Simulation summary

Q: What does r²SCAN give for Pd8As2Te in C2/m?
A: The DOS at EF with SOC is 0.39 per eV per atom.